* Al12W5O33 in R-3c: HSE06 theoretical smallest direct gap 4.27 eV, theoretical band gap including spin-orbit coupling 3.78 eV